{"formula": "Zr4GeN2", "sg": "Cmcm", "xc": "r²SCAN", "stiffness coefficient c44 [GPa]": 79.5, "stiffness coefficient c55 [GPa]": 121, "stiffness coefficient c66 [GPa]": 135}
{"formula": "YPSe2S2", "sg": "P-1", "xc": "r2SCAN+rVV10", "stiffness coefficient c44 [GPa]": 6.7, "stiffness coefficient c55 [GPa]": 13.3, "stiffness coefficient c66 [GPa]": 16.3, "stiffness coefficient c14 [GPa]": -3.1, "stiffness coefficient c15 [GPa]": -3.5, "stiffness coefficient c16 [GPa]": 7.5}